Simulation summary

Within PBEsol, a 2D form of Bi2Sb2Te3Se3 is found to have an electron band mass of 0.10 m_0.

Within mBJ, Cd2SeS in Pmc21, orthorhombic is found to have an electron band mass of 0.21 m_0.

Within PBEsol, Hg2Zn7CdS4Se6 in Cm, monoclinic is found to have an electron band mass of 0.07 m_0.

Within HSE06+D3(BJ), InGa3TeSe2S in Pm, monoclinic is found to have an electron band mass of 0.19 m_0.

NaSnBr3 in Cmc21, orthorhombic was studied in HISS, where its electron band mass equals 0.57 m_0.

Within mTASK, MgMn2O8 in P-3m1 is found to have an electron band mass of 3.40 m_0.

Within r2SCAN+D4, GaCl in C2/m is found to have an electron band mass of 0.55 m_0.

Within r²SCAN, CsRhSe2 in P-3m1, trigonal (remark: doubtful) is found to have an electron band mass of 0.41 m_0.

TiTeSe4O12 in P-1, triclinic was studied in PBEsol, where its electron band mass equals 1.40 m_0.

Within sX-LDA, BaSeAsPO8 in Cm, monoclinic is found to have an electron band mass of 0.81 m_0.

Within HLE16, KLiPdCl6 in P312, trigonal (remark: doubtful) is found to have an electron band mass of 8.76 m_0.

Within r2SCAN+rVV10, Mg2NiBr6 in C2/m, monoclinic (remark: doubtful) is found to have an electron band mass of 1.84 m_0.

Within HSE06, Li3Nb2VCo3Al3 in Cc, monoclinic is found to have an electron band mass of 1.75 m_0.

Within r2SCAN+D3(BJ), InSeF in C2/m, monoclinic is found to have an electron band mass of 0.25 m_0.

Ga4Al2AsSb5 in C2, monoclinic was studied in r²SCAN (remark: doubtful), where its electron band mass equals 0.06 m_0.

Ca2SCl2 in R-3m, rhombohedral was studied in r2SCAN+D3(BJ), where its electron band mass equals 0.80 m_0.

Within AM05, gamma-Mg2GeO4 is found to have an electron band mass of 0.33 m_0.

Within PBEsol, Ba2ScBiO2Te3 in Cm, monoclinic is found to have an electron band mass of 0.67 m_0.

Within HSE06+D3, SiAsS in P-1, triclinic is found to have an electron band mass of 0.52 m_0.

Within PBEsol, Na2PtTe2 in Cmc21, orthorhombic is found to have an electron band mass of 0.45 m_0.

A 2D form of Mo3S2Se4 in Cm, monoclinic (thickness 1 layer) was studied in r²SCAN, where its electron band mass equals 0.50 m_0.

A 2D form of SbSeCl in P21/m, monoclinic (3L) was studied in HSE06+D3(BJ), where its electron band mass equals 0.26 m_0.

Within WC, Ti2SnO6 in P-31m is found to have an electron band mass of 0.77 m_0.

Ca4SnGeTe6 in C2/m was studied in LDA (remark: doubtful), where its electron band mass equals 0.11 m_0.

Within r²SCAN, RbKH2I4 in I422, tetragonal is found to have an electron band mass of 0.75 m_0.

Within r2SCAN+D3(BJ), Hf2TiO6 in P42/mnm (remark: doubtful) is found to have an electron band mass of 1.82 m_0.

SrSbO3 in C2/m, monoclinic was studied in LAK, where its electron band mass equals 0.36 m_0.

Within EV93, HfTiZr2Se2O10 in Cm, monoclinic (remark: doubtful) is found to have an electron band mass of 4.87 m_0.

Within MS-B86bl, Cs2BaCd2S4 in C2/m, monoclinic is found to have an electron band mass of 0.34 m_0.

Within HSE06, Ba8CaSe3Te6 in P31m, trigonal is found to have an electron band mass of 0.38 m_0.

Mg2CdZn2Te5 in I-4m2, tetragonal was studied in AM05, where its electron band mass equals 0.12 m_0.

Mg2CdZnO4 in P3m1, trigonal was studied in r2SCAN+D3(BJ), where its electron band mass equals 0.30 m_0.